Computed values

DD-PBE0 on HSE06 geometries gives interstitial Ir in wurtzite GaN [P63mc] (charge +2, spin 1/2, about Cs symmetry, nucleus: Ga with 3 N at 1.86 to 2.08 Å and 1 Ir at 2.33 Å, 2.33 Å from the atom with the most spin, mean of 2 alike) (remark: this charge is never the stable one) an e²qQ/h for ⁶⁹Ga of 62.1 MHz and a ∫(ρ↑ − ρ↓) dV over the atom's Voronoi cell of 0.000 electrons.